Calculated properties

## TmMoO₄F (space group #12), fluorine antisite on the oxygen site (F_{O}), Wyckoff 4i, x = 0.26, y = 0, z = 0.45, growth conditions giving the defect its lowest formation energy
r²SCAN with HSE06 band edges results
remark: further charges may be stable
defect formation energy ΔHD,q (q = +1, EF = EV): -2.06 eV
defect formation energy ΔHD,q (q = 0, EF = EV): 1.79 eV